First-principles data

PBEsol run on Sr3ZrFe2O9 (space group P-3m1, #164) finished: D(E) averaged from about 0.4 eV below to about 0.4 eV above EF = 0.312 states/eV per atom, spin polarisation in the vicinity of the Fermi level = -26.52 %, largest single-site spin moment (m_max) = 2.184 Bohr magnetons
HSE06 run on Hf3Cu4Si2 (space group P-62m, #189), substitutional Co on the Cu site (Co_Cu) (12-fold site), 1 in 12 finished: D(E) averaged from about 0.4 eV below to about 0.4 eV above EF = 0.273 states/eV per atom
PBEsol run on Co3NiAl4 (space group P4/mmm, #123), neutral missing Al atom (v_Al) (next to 8 Co), 32-atom cell finished: D(E) averaged from about 0.4 eV below to about 0.4 eV above EF = 0.530 states/eV per atom, largest single-site spin moment (m_max) = 0.000 Bohr magnetons
r2SCAN run on TaW5Mo2 (space group I4/mmm, #139), neutral missing Ta atom (v_Ta), 32-atom cell finished: D(E) averaged from about 0.4 eV below to about 0.4 eV above EF = 0.500 states/eV per atom
MS-PBEl run on lacunar spinel V4AlS8 (space group F-43m, #216) (remark: doubtful: the cells may be in different spin or electronic states, so their differences needn't come from the stated change) finished: D(E) averaged from about 0.4 eV below to about 0.4 eV above EF = 0.656 states/eV per atom
WC run on V2Te3, substitutional Bi on the Te site (Bi_Te) (site 1 of 3) in a sheet, 16.7% Bi finished: D(E) averaged from about 0.4 eV below to about 0.4 eV above EF = 0.654 states/eV per atom
LDA run on Ti2Ag (space group I4/mmm, #139) finished: D(E) averaged from about 0.4 eV below to about 0.4 eV above EF = 0.846 states/eV per atom
PBEsol run on SrCa5Zn6 (space group C2/m, #12), neutral missing Zn atom (v_Zn) (next to 7 Ca, 1 Sr and 6 Zn), 36-atom cell finished: D(E) averaged from about 0.4 eV below to about 0.4 eV above EF = 0.689 states/eV per atom
r2SCAN run on Ag7Cu (space group I4/mmm), neutral Cu interstitial, 32-atom cell finished: D(E) averaged from about 0.4 eV below to about 0.4 eV above EF = 0.264 states/eV per atom
PBEsol run on Al8C3N4 (space group R-3m, #166), substitutional Cu on the Al site (Cu_Al) (next to 1 C and 3 N), 1 in 24 finished: D(E) averaged from about 0.4 eV below to about 0.4 eV above EF = 0.202 states/eV per atom, spin polarisation in the vicinity of the Fermi level = -18.44 %, cell spin magnetic moment = 1.489 Bohr magnetons, largest single-site spin moment (m_max) = 0.408 Bohr magnetons
rVV10 run on HfZr4Se7Te3 (space group P3m1, #156), neutral missing Se atom (v_Se) (site 2 of 7), 45-atom cell finished: D(E) averaged from about 0.4 eV below to about 0.4 eV above EF = 0.372 states/eV per atom
r2SCAN run on Hf2ZrNi (space group P4/mmm), Au substituting for Ni, 1 in 8 finished: D(E) averaged from about 0.4 eV below to about 0.4 eV above EF = 0.918 states/eV per atom
BEEF-vdW run on Ti3Ir2Si3 (space group Cmcm, #63), substitutional Ag on the Ir site (Ag_Ir), 1 in 12 finished: D(E) averaged from about 0.4 eV below to about 0.4 eV above EF = 0.670 states/eV per atom
LDA run on HfZr7N8 (space group P-6m2, #187), substitutional O on the N site (O_N) (site 1 of 4), 4.17% O finished: D(E) averaged from about 0.4 eV below to about 0.4 eV above EF = 0.283 states/eV per atom
PBEsol run on Sn4Ge5Si7 (space group Cm, #8), substitutional P on the Si site (P_Si) (site 1 of 7), 1 in 14 finished: D(E) averaged from about 0.4 eV below to about 0.4 eV above EF = 0.176 states/eV per atom
WC run on LaZnIn (space group C2/m, #12) finished: D(E) averaged from about 0.4 eV below to about 0.4 eV above EF = 0.657 states/eV per atom
vdW-DF2 run on Ni2PTe2 (space group P6_3/mmc, #194), substitutional Fe on the Ni site (Fe_Ni), 1 in 12 finished: D(E) averaged from about 0.4 eV below to about 0.4 eV above EF = 0.588 states/eV per atom
AM05 run on Ca2MnBiO6 (space group C2/m, #12) finished: D(E) averaged from about 0.4 eV below to about 0.4 eV above EF = 0.218 states/eV per atom, spin polarisation in the vicinity of the Fermi level = 17.76 %, largest single-site spin moment (m_max) = 2.673 Bohr magnetons
PBEsol run on AlB2-type HfB2 (space group P6/mmm, #191), substitutional Nb on the Hf site (Nb_Hf), 1 in 8 finished: D(E) averaged from about 0.4 eV below to about 0.4 eV above EF = 0.140 states/eV per atom
HSE06 run on BaHfP2 (space group R-3m, #166) finished: D(E) averaged from about 0.4 eV below to about 0.4 eV above EF = 0.099 states/eV per atom
r2SCAN run on Ta3Nb2N5 (space group P-6m2, #187) finished: D(E) averaged from about 0.4 eV below to about 0.4 eV above EF = 0.082 states/eV per atom
r²SCAN+D3(BJ)-ATM run on NbTeSe (space group Cm, #8) finished: D(E) averaged from about 0.4 eV below to about 0.4 eV above EF = 0.729 states/eV per atom, ΔH_mix relative to NbSe2 (R3m) and NbTe2 (R3m) = 7.988 meV/atom
optB88-vdW run on Al2Co2Ni2CuAg (space group Cmmm, #65) finished: D(E) averaged from about 0.4 eV below to about 0.4 eV above EF = 0.872 states/eV per atom, spin polarisation in the vicinity of the Fermi level = -42.38 %, largest single-site spin moment (m_max) = 0.782 Bohr magnetons
LDA run on Cr23C6 (space group Fm-3m), Pb substituting for Cr (4-fold site), 1 in 23 finished: D(E) averaged from about 0.4 eV below to about 0.4 eV above EF = 0.922 states/eV per atom
PBEsol run on LaAuZnAs2 (space group P3m1), neutral As-on-Zn antisite, 45-atom cell finished: D(E) averaged from about 0.4 eV below to about 0.4 eV above EF = 0.192 states/eV per atom
r²SCAN+rVV10 run on Fe3Ir (space group Fm-3m, #225), substitutional Al on the Fe site (Al_Fe) (next to 8 Fe), 1 in 24 finished: D(E) averaged from about 0.4 eV below to about 0.4 eV above EF = 0.419 states/eV per atom, spin polarisation in the vicinity of the Fermi level = -28.76 %, cell spin magnetic moment = 73.46 Bohr magnetons, largest single-site spin moment (m_max) = 3.100 Bohr magnetons
r2SCAN run on PtCuAl6 (space group P4/mmm, #123), neutral missing Cu atom (v_Cu), 32-atom cell finished: D(E) averaged from about 0.4 eV below to about 0.4 eV above EF = 0.349 states/eV per atom
OFR2 run on NbAu2 (space group P6/mmm, #191), substitutional Zr on the Au site (Zr_Au), 8.33% Zr finished: D(E) averaged from about 0.4 eV below to about 0.4 eV above EF = 0.622 states/eV per atom
r2SCAN run on AuCu5Ga2 (space group I4/mmm, #139), substitutional Ni on the Cu site (Ni_Cu) (next to 8 Cu and 4 Ga), 1 in 20 finished: D(E) averaged from about 0.4 eV below to about 0.4 eV above EF = 0.300 states/eV per atom
r2SCAN run on Sc3MnAl3Si2 (space group P31m, #157), neutral antisite Si on the Al sublattice (Si_Al), 27-atom cell (remark: not the ground state) finished: D(E) averaged from about 0.4 eV below to about 0.4 eV above EF = 0.428 states/eV per atom, spin polarisation in the vicinity of the Fermi level = -22.15 %, cell spin magnetic moment = 4.976 Bohr magnetons, largest single-site spin moment (m_max) = 2.580 Bohr magnetons
BEEF-vdW run on Sc4SnBiN2 (space group P-6m2, #187), neutral antisite Sc on the Bi sublattice (Sc_Bi), 32-atom cell finished: D(E) averaged from about 0.4 eV below to about 0.4 eV above EF = 0.548 states/eV per atom
r2SCAN run on Y2Rh3Au (space group R-3m) finished: D(E) averaged from about 0.4 eV below to about 0.4 eV above EF = 0.740 states/eV per atom